Calculated properties

We ran r²SCAN+U with independent particles and r²SCAN+U's gap, where absorption reaches 1 per μm on AlCr12Rh7O48 (R3, rhombohedral) and found that its photon energy at α = 1 × 10⁴ cm⁻¹ is 1.20 eV.

We ran r²SCAN on tricopper silicide (P63/mmc, hexagonal) and found that its volume per atom is 11.6 A^3/atom.